rhombohedral Ga₂Al₃As₂Sb₃ (space group R3m)
functional: DFT-PBEsol
remark: without LO-TO splitting
highest phonon wavenumber at q = 0 (without LO–TO splitting): 356 cm^-1

monoclinic ZrPtSSe₃ (space group Cm)
functional: HSE06+D3
unit cell dimension a: 13.68 Å
unit-cell parameter b: 3.674 Å
length of lattice vector c: 6.102 Å
mass density: 6.578 g/cc
average nearest-neighbor distance: 2.487 Å
interaxial angle β in the conventional cell: 113.9 °

Y₂O₃, (001) slab, roughly 13 angstroms thick
functional: DFT (LDA)
theoretical band gap: 2.44 eV

tetragonal Sr₂Cu (101) (space group I4/mcm), 7.7-Å-thick slab
functional: r2SCAN+SOC
work function: 2.49 eV

triclinic Fe₂Ge₈As₃P₅ (space group P1)
functional: HLE16
threshold energy for strong absorption (10 per micrometer): 1.405 eV
R(589 nm): 49.08 %
refractive index at a wavelength of 589 nm: 5.115
refractive index at a wavelength of 193 nm: 1.296
extinction coefficient k at 193 nm: 2.819

rhombohedral MgLa₂NbO₆ (112̄0) (space group R3̄), 5.7-Å-thick slab
functional: r2SCAN+rVV10
ionization energy: 3.19 eV

orthorhombic BeB₂C₂ (space group Pmmn), neutral vacant C site (VC) (site 2 of 3), calculated in a cell of 40 atoms
functional: hybrid DFT (HSE06)
theoretical max. energy gap near EF: 0.621 eV
theoretical ε(lowest unoccupied) − ε(highest occupied): 0.000 eV

PtPd4Au4 (space group I4/mmm)
functional: PET-OMAD-S (machine-learned potential)
formation energy from the elements: -0.06 eV per atom